Simulation summary

rhombohedral Ag3Cs3P2 (R-3m), H_i^× center, pure-element reservoirs, 32-atom supercell / r²SCAN+SOC (remark: doubtful: it includes the strain energy of another functional's geometry) / ΔEf 1.2 eV
monoclinic Ga5InPAs5 (P2), Cd_Ga center (site 2 of 3), 1 out of 10 / HSE (remark: doubtful: it includes the strain energy of another functional's geometry) / ΔE_sub 1.4 eV
Ti5Si3 (P63/mcm), Ag substituting for Si, 1 in 12 / HSE / electronic DOS in a window of about ±0.4 eV centered on the Fermi energy 0.450 states/eV per atom
tetragonal Zn2AuMn(100) (I-4m2), 8.0 Å slab / HSE / electronic DOS in a window of about ±0.2 eV centered on the Fermi energy 0.327 states/eV per atom / spin polarization P close to the Fermi level -25.95 % / highest spin moment of any atom 4.553 μ_B